First-principles data

* MnIO4 (Pnma): r²SCAN maximum site-projected spin moment 3.770 μB